Computed values

Crystal & Symmetry & Case & Method & Result \\
\hline
Sc2GaAlN4 & Pm & neutral Sc-on-Al antisite, 32-atom cell, from the pure elements & SevenNet-l3i5 (machine-learned potential) & formation energy -0.35 eV \\
B5PAs3Sb & R3m & - & PET-OMat-S (machine-learned potential) & elastic constant C44 101.5 GPa; Poisson's ratio (Hill average) 0.159; Vickers hardness (empirical estimate) 16.57 GPa; longitudinal speed of sound in a polycrystal 7.373 km/s; transverse speed of sound in a polycrystal 4.696 km/s; elastic Debye temperature 631.7 K \\
SrAuP & I-4m2 & - & HSE06 hybrid DFT & computed band gap 0.00 eV \\
ZnCd$_{3}$S$_{3}$Te & Cm, No. 8 & - & r2SCAN meta-GGA & lattice constant a 15.60 Å; lattice constant b 4.170 Å; lattice constant c 7.230 Å \\
Nb$_{2}$Hf$_{3}$C$_{3}$N$_{2}$ & - & thin (110)-oriented layer, around 9 Å in thickness, indices relative to the ordered structure's axes & BEEF-vdW & work function 3.25 eV \\
Al$_{4}$InPt$_{3}$Ca$_{2}$ & P$\bar{4}$m2, No. 115 & - & optB88-vdW & density of states within about 0.4 eV of the Fermi level 0.468 states/eV per atom \\
InGa4Al & C2/m & (110) surface, 11.8 Å film & PET-OMat-S (machine-learned potential) & surface energy 0.50 J/m² \\
PdRb$_{2}$F$_{3}$Cl & Amm2, No. 38 & - & DFT (PBEsol) & shear modulus (Hill average) 10.18 GPa; Young's modulus (Hill average) 25.82 GPa; Poisson's ratio (Hill average) 0.267; longitudinal speed of sound in a polycrystal 2.852 km/s; transverse speed of sound in a polycrystal 1.607 km/s \\